crystal & symmetry & functional & result \\
\hline
Ni6AlSn & P4/mmm & r²SCAN & theoretical density 8.78 g cm⁻³; energy relative to competing phases 12 meV per atom; energy of cohesion 4.61 eV per atom; total density of states (TDOS) at E$_{F}$ 0.41 per eV per atom \\
C$_{3}$GaV$_{4}$ & P6$_{3}$/mmc & r²SCAN & theoretical density 6.22 g cm⁻³; energy relative to competing phases 0 meV per atom; energy of cohesion 6.15 eV per atom; total density of states (TDOS) at E$_{F}$ 0.36 per eV per atom \\
MnSe$_{6}$Ti$_{3}$ & R$\bar{3}$ & r²SCAN & theoretical density 5.28 g cm⁻³; energy relative to competing phases 1 meV per atom; energy of cohesion 4.51 eV per atom \\
BaGd$_{2}$NiO$_{5}$ & Immm & r²SCAN+U & theoretical density 7.73 g cm⁻³; energy relative to competing phases -1 meV per atom \\